First-principles data

formula; space group; theory; result
Ti6AlInC2; Pmma, #51; DFT-PBEsol; near-Fermi-level density of states (DOS, window half-width ≈ 0.4 eV) 0.667 states/eV per atom
Mn5S8; C2/m, #12; TPSS; "near-Fermi-level density of states (DOS, window half-width ≈ 0.4 eV) 0.596 states/eV per atom; DOS spin polarization near EF -0.62 %; largest local magnetic moment (spin contribution) 2.248 μB"
HfMoN2; P-6, #174; WC; near-Fermi-level density of states (DOS, window half-width ≈ 0.4 eV) 0.194 states/eV per atom
W3TaS5Se3; P3m1; rev-vdW-DF2; near-Fermi-level density of states (DOS, window half-width ≈ 0.4 eV) 0.224 states/eV per atom